neutral He atom interacting with a neutral Y atom in vacuum, lowest electronic state found, spin-unrestricted; scalar-relativistic r2SCAN; expectation value of the total spin-squared operator S² at r = 3.5 Å: 1.20
elementary step CF3C(O)CC(CF)O* + * → CF2C(O)CC(CF)O* + F* on Cu(111); rev-vdW-DF2; d(C–F) at the transition state for the bond being cleaved: 2.06 angstrom; imaginary frequency of the transition state (magnitude, rigid slab): 212 cm^-1; net QTAIM charge on the adsorbate in the transition state: -1.71 e; ΔZPE‡ (forward): -0.05 eV
beta-silicon nitride, gold in an interstitial position, net spin 0 μB at charge +1 and 1 μB at charge 0; r²SCAN (remark: such values missed their lab check); relaxation energy in charge state +1, from the equilibrium geometry of charge state 0: 0.89 eV; Huang-Rhys parameter for charge state +1, from the relaxed geometry of charge state 0: 14; accepting-mode phonon energy ħΩ for charge state +1, along the +1/0 configuration coordinate: 57 meV; relaxation energy in charge state 0, from the equilibrium geometry of charge state +1: 0.96 eV; Huang-Rhys parameter for charge state 0, from the relaxed geometry of charge state +1: 15; accepting-mode phonon energy ħΩ for charge state 0, along the +1/0 configuration coordinate: 57 meV
zirconium silicate in I41/amd, zinc incorporated on the zirconium sublattice; DD-RSH-CAM (remark: a further charge may be stable); most positive stable charge: 0.00 e; lowest stable charge state q: -2 e
nitrogen vacancy near the Si3N4/Si(001) interface, 0.1 Å into the Si from interface 1, total charge +1, reaction: among the atoms of the N vacancy + H2, a step that breaks H-H and forms Si-H and Si-H; HSE (remark: one path at one site in one model; not checked against measurements); reaction energy, ΔE: -1.96 eV
amorphous indium zinc oxide with an atomic In:Zn ratio of 1:1, O atom (bonded to 3 In and 1 Zn; 3.72 Å from the defect) at interstitial H (charge +1; as a hydroxyl; nearest metals Zn at 2.5 Å, In at 2.6 Å, In at 2.6 Å, Zn at 2.6 Å and Zn at 2.9 Å); r²SCAN (remark: not checked against measurements; a learned potential made the glass; includes a lasting rearrangement of the glass; without the cell's charged background, about 0.2 eV higher per unit of positive charge; with the core hole its sign may differ); initial-state contribution to the O 1s binding energy shift from the average over O atoms in the defect-free film: 0.20 eV; change in the atom's initial-state O 1s binding energy on introducing the defect: 0.05 eV
thermal Ir ALD process (precursor: Ir(C2H4)2(C5H5), reactants: O2 then NH3, substrate: Ir(111)), doses: 10 Pa for 2 s then 100 Pa for 10 s then 100 Pa for 10 s, with 5 s purges; a mean-field microkinetic model on optB88-vdW//rev-vdW-DF2 (worse than guessing on published processes) (remark: this model missed its lab check; the model has no sink for the precursor's carbon, so any that stays limits growth; self-limited growth); net growth per cycle of iridium at a deposition temperature of 300 °C: 2.0 atoms/nm²
OH-terminated m-HfO2(-111) (terminal OH: 2.3 nm⁻², bridging OH: 2.3 nm⁻²), C atom (bonded to H, 2 C and Hf; one of 8 alike) of intact adsorbed Hf(MeCp)2Me(OMe), coverage 0.76 per nm²; r2SCAN on r2SCAN+rVV10 geometries; C Bader charge (ground state): -0.17 e; C Bader charge (core-hole state, incl. hole charge): -1.26 e; extra electrons in the adsorbate's Bader volumes with the core hole relative to the ground state (overestimate of charge transfer): 0.11; CLS_max − CLS_min for C 1s over like atoms (initial state): 0.37 eV